Crystal; Space group; System; Theory; Remark; Result
HfZrO4; Pc; W-Sr pair (W_Hf–Sr_Hf), an ordered alloy; PBE0; the host may rearrange around Sr_Hf–W_Hf(+2); transition level above valence band (+2/0) 1.36 eV
HfO2; Pca21; Al on Hf's site next to Si on Hf's site; HSE06; the host may rearrange around Al_Hf–Si_Hf(+1); binding energy (positive if they attract) (Al_Hf(0) + Si_Hf(+1) → Al_Hf–Si_Hf(+1)) 0.57 eV
SrMgAu2Ga2; P-3m1; (10-11) surface, ending in half a plane of Mg over Au; r2SCAN; -; surface energy 0.95 J/m²
Na2SrMg(PO4)2; C2/c; (001) surface, ending in half a plane of Sr over O, from the bulk band edges; r2SCAN; -; ionization potential 5.94 eV
double perovskite Y2CoRuO6; -; (010) slab, terminated by 2 O, with Y beneath, from the bulk band edges; r2SCAN+U; -; ionization potential 4.71 eV
ZrNi2Si2; I4/mmm; (101) surface, ending in Zr over Ni and, on the other side, ending in Ni over Si; r2SCAN; -; "mean surface energy 2.37 J/m²; mean tensile surface stress averaged over directions 0.7 N/m"
Ag2SO3; P2_1/c; N-for-O substitution, site 4e at 0.16 0.62 0.13; HSE06; -; "transition level above valence band (+1/0) 0.07 eV; transition level below conduction band (+1/0) 3.44 eV; transition level above valence band (0/-1) 0.86 eV; transition level below conduction band (0/-1) 2.65 eV"
Sr2LaPtO6; P2_1/c; (010) slab, O-terminated, with O and Sr beneath; r2SCAN; -; outer atoms move out from slab middle (O) -0.62 Å